DFT results

Within r²SCAN+rVV10, the band of the bend of OH bonded to Si (mixed with the Si-O stretch of OH bonded to Si; motion of the slab's own bonds; the 3rd highest in wavenumber of 3 such; 2 modes per cell) at the reacting site before the step Hf-O-H* + TiCl4 → Hf-O-TiCl3* + HCl (earlier: HfCl4 binds at O-H and loses Cl as HCl, then H2O replaces the grafted group's Cl with OH, releasing HCl (three times)) on (101)-oriented alpha-cristobalite SiO2 with 4.9 Q3 Si-OH surface sites per nm² (simulation cell of 1.6 nm²) is found to have a contribution of the assigned motion to the band of 48 %.

The band of the rock of CH3 bonded to Si (mixed with the antisymmetric Si-C stretch of CH3 bonded to Si; the 2nd highest in wavenumber of 3 such; 2 modes per cell) at the reacting site after the step N-H* + SiMe3(NMe2) → N-SiMe3* + HNMe2 on β-Si3N4(10-10) with 4.5 NH2/nm² and 4.5 NH/nm² (simulation cell of 1.3 nm²) was studied in r²SCAN+rVV10 (remark: the product may have lower forms), where its contribution of the assigned motion to the band equals 53 %.